Calculated properties

La4IrO7 (space group C2/m) by SevenNet-0 (machine-learned potential) => Voigt–Reuss–Hill shear modulus 38.29 GPa, isotropic Young's modulus in the Voigt–Reuss–Hill (VRH) scheme 102.4 GPa, ν_H 0.338, polycrystalline longitudinal elastic wave velocity v_l 4.542 km/s, transverse wave speed c_T in a polycrystalline solid 2.249 km/s, elastic Debye temperature θ_D 300.1 K
CoAgBi6 (space group R-3) by DFT-r2SCAN => volume per atom 28 Å3/atom
YGaSe3 (space group Pnma) by SCAN0 => calculated E_gap 2.2 eV
Y3Tl (space group Pm-3m) by DFT-HSE06 => incompressibility 47 GPa